Computed values

Ge1 I2 La2 (R-3m), 4 GPa
functional: DFT-HSE06
calculated band gap: 0.49 eV

NaC9H7O7 (P-1), -1.5% strain applied along the [001] axis
functional: DFT-r2SCAN
calculated band gap: 3.52 eV